[PBE] hexagonal antiperovskite Ba3SbN [P63/mmc]: formation energy = -0.9 eV per atom
[PBE] rhombohedral CsF6Ta [R-3m]: formation energy = -3.3 eV per atom
[PBE] tetragonal Cu4Se4Ti [P-42m]: formation energy = -0.5 eV per atom
[PBE] K2MnO2 [Ibam]: formation energy = -1.3 eV per atom
[r2SCAN] orthorhombic CFe2Mn [Pnma]: formation energy = 0.1 eV per atom
[HSE06] CaMg4O5 [C2/m]: formation energy = -2.8 eV per atom
[HSE06] orthorhombic Hf2O6Ti [Pca21]: formation energy = -3.5 eV per atom
[r2SCAN] hexagonal Be3SiTi2 [P63/mmc]: formation energy = -0.4 eV per atom
[r2SCAN] SrUO4 [Pbcm]: formation energy = -3.4 eV per atom; vs experimental value: formation enthalpy = -469.9 kcal/mol (β, 298 K, solution calorimetry)
[r²SCAN+rVV10] Eu2OIF [Cmme]: formation energy = -3.1 eV per atom
[r2SCAN] monoclinic Cl7CsMo2 [P21/m]: formation energy = -1.4 eV per atom
[r2SCAN] orthorhombic MnNiS2 [Pmc21]: formation energy = -0.7 eV per atom
[r²SCANh] rhombohedral B12Be5 [R3m]: formation energy = 0.1 eV per atom
[r²SCAN+rVV10] SmBiPo [Pnma]: formation energy = -1.1 eV per atom
[HSEsol] cubic GeLi4Se4 [P-43m]: formation energy = -0.9 eV per atom
[r²SCAN+rVV10] tetragonal Ba2ClGaO3 [P4/nmm]: formation energy = -2.7 eV per atom